## gas-phase oxidative addition Ru(chd)(CO)2 + HCl → RuH(chd)Cl(CO)2, chd: 1,3-cyclohexadiene
ωB97M-V//ωB97X-D3(BJ) results
remark: this method missed its lab check on transition metals' reaction enthalpies; the path may end in a higher isomer of the product
enthalpy of reaction at 298 K: -107.8 kJ mol⁻¹
ΔG_r at 1 bar and 100 °C: -49.6 kJ mol⁻¹
ΔG_r at 1 bar and 200 °C: -33.8 kJ mol⁻¹
ΔG_r at 1 bar and 300 °C: -18.2 kJ mol⁻¹
ΔG_r at 1 bar and 400 °C: -2.6 kJ mol⁻¹

## CF₃C(O)₂CHC(CF₃)O/Rh(111) adsorption system
RPBE//rev-vdW-DF2 results
remark: the same calculation in rev-vdW-DF2 missed its lab check
energy of formation from H₂O(g), CH₄(g), HF(g) and H₂(g): 13.12 eV

## vacant Si site on the Si-terminated (111) facet of RuSi (structure type CsCl), without reconstruction, thermodynamically most stable termination
RPBE results
remark: not checked against measurements; this ideal face wouldn't be stable in equilibrium
E_f^eff at 300 °C (relative to stoichiometric bulk): 1.42 eV

## the gas-phase reaction Ru(C2H5)Cp(CO) + HOSiH2OSiH2OH → RuH(OSiH2OSiH2OH)(C2H5)Cp(CO), second reactant: a molecular model of a pair of neighbouring silanols; surface modeled: silica
r2SCAN-D4//ωB97X-D3(BJ) results
remark: not checked against measurements; a proton relay through the neighboring OH wasn't searched, and can be far lower
ΔH‡ (298 K, singlet path, vs. separated reactants): 46.2 kJ mol⁻¹